Calculated properties

* Mn15TcN16 [Im-3m, #229], (100) facet: r2SCAN surface energy γ 1.0 J/m2
* Bi4Sb3Te [Pm, #6], (100) facet: RPBE surface energy γ 0.1 J/m2
* NaNbTe2 [R3m, #160], (11-20) facet: r²SCAN+rVV10 (remark: perhaps lowered by a distortion) surface energy γ 0.7 J/m2
* RuIr2Sn7 [I4/mmm], (110) surface: r2SCAN surface energy γ 1.0 J/m2
* TlIn2F7 [Immm], (101) surface: r²SCAN+rVV10 surface energy γ 0.5 J/m2
* Tl2CS3 [C2/c, #15], (11-2) facet: r²SCAN+rVV10 surface energy γ 0.3 J/m2
* Pt2Sc2O7 [Imma, #74], (110) facet: r2SCAN (remark: may be polar) surface energy γ 1.5 J/m2
* cubic BaMoO3, (210) facet: r2SCAN surface energy γ 1.5 J/m2
* Cs2Sr3Ti4O11F2 [Fmm2, #42], (100) facet: r2SCAN surface energy γ 0.1 J/m2
* Ta2N [P-31m, #162], (21-31) facet: r2SCAN surface energy γ 2.8 J/m2
* Hf2TiGe2 [P4/mbm, #127], (210) facet: r2SCAN surface energy γ 2.1 J/m2
* perovskite KMgF3, (310) facet: r²SCAN+rVV10 surface energy γ 0.9 J/m2